First-principles data

* NbBiSrO₅ in P2₁/c: r²SCAN cell volume per atom 16.3 Å³/atom